DFT results

a 4-atom Sb cluster on Co(0001), lowest flat-lying form / RPBE / shortest Sb-Sb distance within the cluster 3.07 Å / shortest distance to a surface Co atom 2.54 Å / net Bader charge on the cluster 0.22 e / net Hirshfeld spin moment on the cluster 0.2 μB / adhesion energy against the free cluster frozen in this shape (positive if bound) 7.71 eV